Calculated properties

[DFT (r2SCAN)] MnCu2I4 [#121]: magnetisation μ_0M computed with the r²SCAN functional = 0.00 T
[DFT (r2SCAN)] FeV2B2 [#127]: magnetisation μ_0M computed with the r²SCAN functional = 0.00 T